| Crystal | Symmetry | Case | Functional | Remark | Result |
|---|---|---|---|---|---|
| Hf2TaRu | P4/mmm, no. 123 | - | OFR2 | - | V/N 18.0 Å³ per atom |
| Re4S4Te3Se | R3m, no. 160 | under biaxial strain of +0.5% in the (0001) plane | PBEsol | without LO-TO splitting | top zone-centre optical mode 453 cm-1 |
| Ba2SrAs2 | P-3m1 | - | HSE06 | - | wavenumber of the lowest-lying optical phonon at the Brillouin zone centre (negative if imaginary) 71.72 cm-1 |
| Cu3Au2Sn | C2/m | -3% biaxial strain in the (010) plane | WC | - | density of electronic states g(E) within roughly 0.2 eV on either side of the Fermi level 0.315 states/eV per atom |
| ZrIrCoAl | F-43m, no. 216 | +2.4% (001) biaxial strain, out-of-plane dimension fixed | PBEsol | - | net magnetic moment μ 0.25 Bohr magnetons per atom |
| AgCu5 | R32, no. 155 | - | PET-OMAD-S (machine-learned potential) | without LO-TO splitting | top zone-centre optical mode 248 cm-1 |
| MnGa2SO3 | P1 | - | PBEsol | not the ground state | net magnetic moment μ 0.71 Bohr magnetons per atom |
| TeSe3O12 | P2, no. 3 | - | HLE17 | - | calculated minimum direct energy gap 1.329 eV |